- a free-standing (110) film of 8 cation layers cut from monoclinic (P21/c) HfO2, with 1 × (O replaced by 2 Cl) on each face per 38 Å² cell: r2SCAN+rVV10 (remark: not checked against measurements) change from the bulk in the spacing between cation layers 1 and 2 (counted from the surface, mean of both faces) -4.5 %, change from the bulk in the spacing between cation layers 2 and 3 (counted from the surface, mean of both faces) 2.0 %, change from the bulk in the spacing between cation layers 3 and 4 (counted from the surface, mean of both faces) -0.8 %, change from the bulk in the spacing between cation layers 4 and 5 (counted from the surface, mean of both faces) 0.6 %
- free-standing (001)-cut slab of Pbca TiO2 (brookite) containing 2 layers of metal atoms, Miller indices referred to a 9.2 × 5.4 × 5.1 Å cell, clean surface: r2SCAN+rVV10 (remark: this method missed its lab check; the film left that phase as it relaxed, and what it became depends on the search) change from the bulk in the spacing between cation layers 1 and 2 (counted from the surface, mean of both faces) 22.8 %
- Pca2_1 ZrO2 (111) slab in vacuum (2 cation layers), Ps along c, 1 × (F⁻ adsorbed on the + face, F replacing O on the − face) per cell of area 46 Å²: r2SCAN+rVV10 (remark: not checked against measurements) change from the bulk in the spacing between cation layers 1 and 2 (counted from the polarization's positive face) -0.2 %
- Pca2_1 Hf0.5Zr0.5O2 (101) slab in vacuum (8 cation layers), polarization along the c axis, alternating Hf/Zr layers, bare surfaces: r2SCAN+rVV10 (remark: this method missed its lab check) change from the bulk in the spacing between cation layers 1 and 2 (counted from the polarization's positive face) -25.9 %, change from the bulk in the spacing between cation layers 2 and 3 (counted from the polarization's positive face) 13.3 %, change from the bulk in the spacing between cation layers 3 and 4 (counted from the polarization's positive face) -5.4 %, change from the bulk in the spacing between cation layers 4 and 5 (counted from the polarization's positive face) 1.1 %, change from the bulk in the spacing between cation layers 5 and 6 (counted from the polarization's positive face) 2.4 %, change from the bulk in the spacing between cation layers 6 and 7 (counted from the polarization's positive face) 6.1 %